Simulation summary

According to r2SCAN+rVV10, the (110) Ta$_2$Nb$_2$Mn surface (I4/mmm) (film 8.9 angstroms in thickness) has a density of states N(E) averaged over approximately E$_F$ ± 0.2 eV of 1.003 states/eV per atom.
According to DFT (r2SCAN), the (11-20) KIrF$_6$ surface (R-3m) (film 7.6 angstroms in thickness) has an EA of 7.01 eV.